First-principles data

1. cubic perovskite AlBiO3: PBEsol+D3 me* 0.19 m_e
2. Sc3Al2N5 [C2/m], -3% biaxial strain in the (100) plane: DFT-PBEsol (remark: doubtful: the gap is so narrow that the bands may be inverted) harmonic average of the effective mass of holes over crystal directions 0.413 m_e
3. perovskite potassium tantalate: PET-OMat-S (machine-learned potential) bulk elastic modulus 185 GPa; vs lab value: bulk modulus = 230 GPa
4. ordered InAs0.5Sb0.5 [P-4m2]: DFT-PBE (remark: doubtful) Voigt–Reuss–Hill shear modulus 21.13 GPa, Hill-averaged Young's modulus 54.45 GPa, single-crystal elastic constant C11 74.63 GPa, single-crystal elastic constant C12 21.24 GPa, single-crystal elastic constant C13 33.00 GPa, single-crystal elastic constant C33 62.86 GPa
5. carbon [Fd-3m], +3.6% biaxial (001) strain at constant perpendicular cell length: PET-MAD-S 1.6 (machine-learned potential) strain energy per atom 47.64 meV atom⁻¹, average in-plane stress (σxx + σyy)/2 (tensile > 0) 35.65 GPa
6. Al2PAs [R3m]: DFT-PBE static dielectric constant κ 10.9
7. Hf2TiSiO8 [I-4m2], ε_[110] = +1.2%, uniaxial: optB88-vdW mean atomic volume 11.5 Å³ per atom
8. Ta2Nb2As4SbP3 [Cm], (010) plane strained biaxially by -1%: SevenNet-l3i5 (machine-learned potential) strain energy per atom 2.672 meV atom⁻¹, average in-plane stress (σxx + σyy)/2 (tensile > 0) -2.389 GPa
9. TiSi2O6 [C222], on the lattice of Si2GeO6: rSCAN calculated bandgap energy 4.95 eV
10. ZrPCl [P-4m2]: vdW-DF-cx E_form -1.03 eV atom⁻¹
11. MoCrBi4 [C2], ε_[001] = +1%, uniaxial: DFT-PBEsol density of states within about 0.4 eV of the Fermi energy 0.814 states/eV per atom, maximum local spin moment 3.064 μ_B, strain energy per atom 0.651 meV atom⁻¹, uniaxial tensile stress (negative in compression) 0.911 GPa
12. PZT 50/50 [P4mm]: DFT-HSE06 calculated bandgap energy 3.51 eV
13. InTaAs2Cl2 [Pm], (001) plane strained biaxially by -1.6%: PBE+D3(BJ) lattice parameter a 5.899 angstrom, b-axis length 3.559 angstrom, lattice parameter c 7.147 angstrom, calculated density 5.725 g cm⁻³, average nearest-neighbor distance 2.549 angstrom, minimum distance from As to its nearest neighbors 2.463 angstrom
14. Al4P3N [P-43m]: DFT-PBEsol mean atomic volume 17.4 Å³ per atom
15. Ga2TeSe [P-3m1]: PBE+D3(BJ) lowest q = 0 optical phonon frequency ν_opt (minus sign if imaginary) 12.70 cm⁻¹
16. ordered Ge0.5Si2.5N4 [R-3m], under an applied pressure of 3 GPa: PET-OMat-S (machine-learned potential) mean atomic volume 8.6 Å³ per atom
17. Nb2AsP [Cm], -1% uniaxial strain along [001]: DFT-PBEsol lattice parameter a 11.94 angstrom, b-axis length 3.397 angstrom, lattice parameter c 10.02 angstrom, calculated density 7.442 g cm⁻³, average nearest-neighbor distance 2.534 angstrom, minimum distance from As to its nearest neighbors 2.577 angstrom
18. wurtzite zinc oxide [P6_3mc]: DFT (LDA) energy per atom referenced to the P42/mnm structure -56.07 meV atom⁻¹
19. Ti3Mo3C2N4 [P-3m1]: DFT-r2SCAN calculated density 6.967 g cm⁻³, average nearest-neighbor distance 2.161 angstrom, lattice parameter a 2.937 angstrom, lattice parameter c 16.32 angstrom, ⟨d⟩ from the Ti site to its 6 NNs 2.155 angstrom
20. CdZn3S3Se [R3m], (0001) plane strained biaxially by +3%: DFT-PBEsol lattice parameter a 8.091 angstrom, lattice parameter c 9.369 angstrom, calculated density 4.537 g cm⁻³, average nearest-neighbor distance 2.394 angstrom, minimum distance from Cd to its nearest neighbors 2.544 angstrom, distance from cadmium to the furthest atom in its first coordination sphere 2.585 angstrom
21. YNi2P2 [I4/mmm]: PET-MAD-S 1.6 (machine-learned potential) (remark: without LO-TO splitting) maximum zone-center phonon frequency (no LO-TO splitting) 384 cm⁻¹
22. TaP [I41md], -3% uniaxial strain along [100]: PET-OMAD-S (machine-learned potential) mean atomic volume 15.3 Å³ per atom
23. Ge3Si3N8 [R-3m], -2.4% uniaxial strain along [0001]: DFT-PBEsol strain energy per atom 10.54 meV atom⁻¹, uniaxial tensile stress (negative in compression) -15.37 GPa
24. ScInGa2Se6 [P-3m1]: DFT-r2SCAN calculated density 5.165 g cm⁻³, average nearest-neighbor distance 2.568 angstrom, lattice parameter a 3.948 angstrom, lattice parameter c 18.41 angstrom, mean distance between the Se site and its first-shell neighbors 2.715 angstrom